Computed values

DFT-r2SCAN gives a Zn atom (bonded to 4 O; to 5 O without the defect; 3.42 Å from the defect) at interstitial H (charge -1; as H on metal; nearest metals Zn at 1.7 Å, Zn at 1.7 Å, Ga at 2.6 Å, Ga at 3.0 Å and Zn at 3.4 Å) in non-crystalline Ga-Zn oxide of metal composition Ga:Zn = 1:1 (remark: such values missed their lab check; a learned potential made the glass; the structure isn't a minimum in HSE06; usually not the lowest form at this charge) a ⁶⁷Zn NQCC (C_Q) of 25.6 MHz and a η_Q of 0.42.

LAK on r2SCAN geometries predicts that a Zn atom (bonded to 4 O at 1.94 to 2.06 Å) in amorphous In-Ga-Zn oxide (In:Ga:Zn = 1:2:1) (defect-free, quenched sample 7) (remark: such values missed their lab check; a learned potential made the glass) has a ⁶⁷Zn NQCC (C_Q) of 17.7 MHz.